Computed values

Crystal; Case; Method; Remark; Result
fluorinated β-Ga2O3(010), θ(F) = 11.6 nm⁻²; ligand transfer F* + SiCl4 → Cl* + SiFCl3, which hands Cl to a top Ga atom (originally bonded to 3 F and 2 O), A = 1.37 nm² per surface cell; RPBE//r2SCAN+rVV10; "not checked against measurements; the surface is metastable, as it has a lower form"; "adsorption energy before reaction (negative if bound) 0.68 eV; final-state energy before desorption, relative to the separated reactants 0.51 eV"
α-cristobalite SiO2(101) with 4.9 Q3 silanols (single Si-OH) per nm²; "reaction Ge-O-H* + Hf(NMe2)4 → Ge-O-Hf(NMe2)3* + HNMe2 (next cycle's ligand exchange; following O-H* + GeCl4 → O-GeCl3* + HCl and then O-GeCl3* + H2O → O-GeCl2(OH)* + HCl and then O-GeCl2(OH)* + H2O → O-GeCl(OH)2* + HCl and then O-GeCl(OH)2* + H2O → O-Ge(OH)3* + HCl; the grafted Ge is bonded to one O of the surface), lateral cell area of 1.63 nm²"; RPBE//r2SCAN+rVV10; not checked against measurements; "adsorption energy before reaction (negative if bound) 0.22 eV; energy of the separated products relative to the separated reactants, at the best site found -0.29 eV; product-complex energy relative to the separated reactants (products adsorbed, not yet desorbed) 0.46 eV"